Computed values

HSE06-D3(BJ)//r2SCAN+rVV10 with a ωB97M-V cluster correction gives the reaction O-AlMe2* + H2 → O-AlHMe* + CH4 (co-reactant's ligand exchange; following O-H* + AlMe3 → O-AlMe2* + CH4; the grafted Al is bonded to one O and one OH of the surface) on low-cristobalite SiO<sub>2</sub>(101) carrying 4.9 single (Q³) SiOH groups per 100 Å² (slab area 1.63 nm² per cell) (remark: r2SCAN+rVV10 missed its lab check on barriers; includes a rearrangement after desorption) an overall barrier (largest rise from any state to a later one, desorption included) of 1.88 eV. PBE0-D3(BJ)/SMD//B3LYP-D4 predicts that the aqueous cleavage of the Si-O bond of Si(OH)<sub>2</sub>-O in the ring Si(OH)<sub>2</sub>O(SiH<sub>2</sub>O)<sub>4</sub> (a cluster model of SiO<sub>2</sub>) by H<sub>3</sub>PO<sub>4</sub> with H<sub>3</sub>O⁺ (1 M pre-complexed etchant, +3 explicit H2O, associative route) (remark: this method missed its lab check) has a Gibbs energy of the reactant complex relative to the separated reactants (25 °C) of 17.9 kJ/mol, a Gibbs energy of the first transition state relative to the separated reactants (Si-O forms, 25 °C) of 65.5 kJ/mol, a Gibbs energy of the first intermediate relative to the separated reactants (adduct, 25 °C) of 50.1 kJ/mol, a Gibbs energy of the second transition state relative to the separated reactants (H transfer, 25 °C) of 57.9 kJ/mol, a Gibbs energy of the second intermediate relative to the separated reactants (adduct, 25 °C) of 59.7 kJ/mol and a Gibbs energy of the product complex relative to the separated reactants (25 °C) of 26.4 kJ/mol. PBEsol ΔSCF on r2SCAN+rVV10 geometries gives a surface Si atom (bonded to N and 2 Si, and to F of the adsorbate; 1.6 Å below the adsorbate-free surface's top heavy atom) beside reacted XeF2 (split into Xe (with no bond to the surface) and 2 × F (on Si)) on Si(100)-(2×1), with one NH2 and one H on each dimer, and every NH2 on the same side of the row (coverage 0.85 per nm²) (remark: its lab check passed, but had no case like this; other products may be lower) a core-level Si 2p3/2 binding energy (from the vacuum level of the adsorbate-free surface, calibrated to one measured line) of 104.82 eV and a core-level Si 2p3/2 binding-energy shift (relative to the substrate's own line) of 1.43 eV. r²SCAN gives Ni interstitial in a-Zn<sub>2</sub>SiO<sub>4</sub> (+1 charge state, Fermi level at the middle of the gap, averaged over supercells using the most stable site in each) (remark: not checked against measurements; a learned potential made the glass) a solution energy (against bulk Ni) of 0.54 eV and a solution energy (against a free Ni atom) of -4.05 eV. r2SCAN+rVV10 gives Rh_1 on Ni(100) (remark: this method missed its lab check on metal adatoms) an adsorption energy from the free atom (negative if bound) of -5.002 eV. r²SCAN predicts that Ag<sub>Hf</sub> in t-HfO<sub>2</sub> (remark: the spin is unsure) has a unpaired electrons (charge +1) of 0.0, a unpaired electrons (charge -1) of 0.0, a unpaired electrons (charge -2) of 1, a unpaired electrons (charge -3) of 0.0, a unpaired electrons (charge -4) of 1 and a local moment on the Ag atom (charge -2, in its PAW sphere) of 0.47 μB. r2SCAN+rVV10//rev-vdW-DF2 gives the reaction Rh(EtCp)* → Rh* + (EtCp)* on Rh(100) (remark: this method puts whole depositions too far uphill) a reaction energy (each species adsorbed separately) of -0.36 eV. r2SCAN+rVV10 gives the reaction GeH3SiH3(g) + H* → SiH3* + GeH4(g) (exchange with a surface group; the molecule's Si atom gives one of its own H atoms to the leaving group, and takes the surface's) at a surface Ge atom on (2×1) phase of H-covered Ge(001) (periodic surface cell, 2.56 nm²) (remark: not checked against measurements) an adsorption energy before reaction (negative if bound) of -0.37 eV, a reaction energy (from the separated reactants to the separated products) of -0.28 eV, a reaction energy (from the separated reactants to the adsorbed products, before desorption) of -0.46 eV and a desorption energy of the gaseous product of 0.18 eV.